Simulation summary

Within PBEsol, tetragonal CrS₄V₄ (space group I4/m, no. 87) is found to have a formation energy from the elements of -0.97 eV/atom.